- Al3Sc (scandium trialuminide) (No. 221), free-standing (111) nanofilm (thickness 0.71 nm), 3 atomic planes, ordered array of 3.5 O adatoms per nm² on the upper surface, at 300 K, current flow in the [10-1] direction: PBEsol on rescaled r2SCAN geometries (remark: not checked against measurements) ballistic conductance per width 3.14 G₀/nm, ballistic conductance per cross-sectional area 0.345 ×10¹⁵ S/m², ratio to the bulk's ballistic conductance per area 0.599, ratio to the bulk's conductivity (at the same constant relaxation time) 0.256, ratio to the clean film's ballistic conductance (along the same crystal direction) 1.04
- Ir (iridium) (No. 225), free-standing (100) nanofilm (thickness 1.16 nm), 6 monolayers, 300 K, transport along [001]: r2SCAN (remark: not checked against measurements) ballistic conductance per width (Fermi level shifted by -0.2 eV) 26.8 G₀/nm, ballistic conductance per width (Fermi level shifted by -0.1 eV) 26.4 G₀/nm, ballistic conductance per width (Fermi level shifted by +0.1 eV) 24.8 G₀/nm, ballistic conductance per width (Fermi level shifted by +0.2 eV) 24.5 G₀/nm
- MoP (molybdenum phosphide) (No. 187), free-standing (10-10) nanofilm (thickness 1.68 nm), 12 atomic layers thick, inequivalent surfaces, P termination on top, current in the [0001] direction at 300 K: RPBE on rescaled r2SCAN geometries (remark: not checked against measurements) ballistic conductance per width 11.6 G₀/nm, ballistic conductance per cross-sectional area 0.531 ×10¹⁵ S/m², ratio to the bulk's ballistic conductance per area 0.721, ratio to the bulk's conductivity (at the same constant relaxation time) 0.454
- Mo (molybdenum) (No. 229), free-standing (100) nanofilm (thickness 1.1 nm), 7 atomic planes, ordered array of 10.1 F adatoms per nm² on the upper surface, at 300 K, current flow in the [001] direction: PBEsol on rescaled r2SCAN geometries (remark: not checked against measurements) ballistic conductance per width (Fermi level shifted by -0.2 eV) 12.5 G₀/nm, ballistic conductance per width (Fermi level shifted by -0.1 eV) 12.7 G₀/nm, ballistic conductance per width (Fermi level shifted by +0.1 eV) 13.9 G₀/nm, ballistic conductance per width (Fermi level shifted by +0.2 eV) 13.6 G₀/nm
- RuAl (ruthenium aluminide) (No. 221), free-standing (100) nanofilm (thickness 0.75 nm), 5 atomic layers, Al-terminated on both sides, ordered O adlayer of 5.6 atoms/nm² on the top surface, T = 300 K, transport along [011]: PBEsol on rescaled r2SCAN geometries (remark: not checked against measurements) ballistic conductance per width (Fermi level shifted by -0.2 eV) 6.03 G₀/nm, ballistic conductance per width (Fermi level shifted by -0.1 eV) 6.20 G₀/nm, ballistic conductance per width (Fermi level shifted by +0.1 eV) 4.85 G₀/nm, ballistic conductance per width (Fermi level shifted by +0.2 eV) 4.20 G₀/nm
- Cu (Fm-3m), free-standing 0.25 nm thick (110) film, 2 atomic layers, 300 K, current along [001]: PBEsol on rescaled r2SCAN geometries (remark: not checked against measurements) ballistic conductance per width (Fermi level shifted by -0.2 eV) 4.04 G₀/nm, ballistic conductance per width (Fermi level shifted by -0.1 eV) 4.27 G₀/nm, ballistic conductance per width (Fermi level shifted by +0.1 eV) 4.60 G₀/nm, ballistic conductance per width (Fermi level shifted by +0.2 eV) 4.76 G₀/nm
- Rh (rhodium metal) (No. 225), free-standing (100) nanofilm (thickness 1.71 nm), 9 monolayers, 300 K, transport along [001]: PBEsol + non-self-consistent spin-orbit coupling on rescaled r2SCAN geometries (remark: not checked against measurements) ballistic conductance per width 38.7 G₀/nm, ballistic conductance per cross-sectional area 1.76 ×10¹⁵ S/m², ratio to the bulk's ballistic conductance per area 0.753, ratio to the bulk's conductivity (at the same constant relaxation time) 0.554
- NiSi2 (Fm-3m), free-standing 1.24 nm thick (111) film, 12 atomic layers, both faces Si-terminated and cut 0.78 Å above the next Ni layer, with 8 H atoms/nm² adsorbed in an ordered layer on the top face, 300 K, current along [10-1]: PBEsol on rescaled r2SCAN geometries (remark: not checked against measurements) ballistic conductance per width (Fermi level shifted by -0.2 eV) 7.76 G₀/nm, ballistic conductance per width (Fermi level shifted by -0.1 eV) 7.50 G₀/nm, ballistic conductance per width (Fermi level shifted by +0.1 eV) 8.73 G₀/nm, ballistic conductance per width (Fermi level shifted by +0.2 eV) 8.84 G₀/nm